Simulation summary

* tetragonal Ru<sub>4</sub>Rh<sub>5</sub> (space group I4/mmm, No. 139): HSEsol D(E) averaged from about 0.4 eV below to about 0.4 eV above E<sub>F</sub> 0.701 states/eV per atom
* tetragonal Ba<sub>2</sub>AgZn<sub>4</sub>Ge<sub>3</sub> (space group P-4m2, No. 115), neutral V<sub>Ag</sub> defect, supercell size: 40 atoms: GGA-PBEsol D(E) averaged from about 0.4 eV below to about 0.4 eV above E<sub>F</sub> 0.314 states/eV per atom
* Ag4GeSb3Te8 (space group R-3m), Se substituting for Te (next to 3 Ag and 3 Sb), 1 in 16: GGA-PBEsol D(E) averaged from about 0.4 eV below to about 0.4 eV above E<sub>F</sub> 0.304 states/eV per atom
* orthorhombic LaRu<sub>2</sub>GeN (space group Cmcm, No. 63): r²SCAN D(E) averaged from about 0.4 eV below to about 0.4 eV above E<sub>F</sub> 0.495 states/eV per atom
* tetragonal La<sub>2</sub>PtPd<sub>3</sub>Al<sub>4</sub> (space group P-4m2, No. 115): r²SCAN+rVV10 D(E) averaged from about 0.4 eV below to about 0.4 eV above E<sub>F</sub> 0.687 states/eV per atom
* rhombohedral Ba<sub>2</sub>CaAu (space group R3m, No. 160): r²SCAN+SOC D(E) averaged from about 0.4 eV below to about 0.4 eV above E<sub>F</sub> 1.047 states/eV per atom
* Pt6Ga8Si (space group R-3), neutral Pt vacancy, 30-atom cell: GGA-PBEsol D(E) averaged from about 0.4 eV below to about 0.4 eV above E<sub>F</sub> 0.249 states/eV per atom
* trigonal YPdSn (space group P31m, No. 157), Pt<sub>Pd</sub> defect (next to 6 Sn and 3 Y), sublattice concentration 1/9: rev-vdW-DF2 D(E) averaged from about 0.4 eV below to about 0.4 eV above E<sub>F</sub> 0.416 states/eV per atom
* tetragonal VW<sub>7</sub>Mo<sub>4</sub>Pd<sub>4</sub> (space group I4mm, No. 107): r²SCAN+SOC (remark: doubtful: the average over energy may be far from the value at the Fermi level itself, and can even change the other way) D(E) averaged from about 0.4 eV below to about 0.4 eV above E<sub>F</sub> 0.682 states/eV per atom
* HfZrCoSi2 (space group C2/m): r²SCAN D(E) averaged from about 0.4 eV below to about 0.4 eV above E<sub>F</sub> 0.573 states/eV per atom
* trigonal La<sub>3</sub>PdSn<sub>3</sub>Ge<sub>2</sub> (space group P31m, No. 157), neutral Pd<sub>Ge</sub> defect, supercell size: 27 atoms: HSE D(E) averaged from about 0.4 eV below to about 0.4 eV above E<sub>F</sub> 0.419 states/eV per atom
* hexagonal ordered Sc<sub>1.5</sub>Al<sub>0.5</sub>N (space group P6<sub>3</sub>/mmc, No. 194), P<sub>N</sub> defect, sublattice concentration 1/16: r²SCAN D(E) averaged from about 0.4 eV below to about 0.4 eV above E<sub>F</sub> 0.328 states/eV per atom
* cubic V<sub>2</sub>W (space group Fd-3m, No. 227): MS0 D(E) averaged from about 0.4 eV below to about 0.4 eV above E<sub>F</sub> 0.646 states/eV per atom
* tetragonal Ni<sub>5</sub>SnGe (space group P4/mmm, No. 123), Sb<sub>Ge</sub> defect, sublattice concentration 1/4: optB88-vdW (remark: doubtful: the average over energy may be far from the value at the Fermi level itself, and can even change the other way) D(E) averaged from about 0.4 eV below to about 0.4 eV above E<sub>F</sub> 0.468 states/eV per atom
* Hf2NbS3Te3 (space group P3m1), Ta substituting for Nb, 1 in 4: optB88-vdW D(E) averaged from about 0.4 eV below to about 0.4 eV above E<sub>F</sub> 0.422 states/eV per atom
* rhombohedral HfZr<sub>5</sub>NbN<sub>7</sub> (space group R3m, No. 160), neutral V<sub>Zr</sub> defect (site 2 of 5), supercell size: 42 atoms: HISS D(E) averaged from about 0.4 eV below to about 0.4 eV above E<sub>F</sub> 0.236 states/eV per atom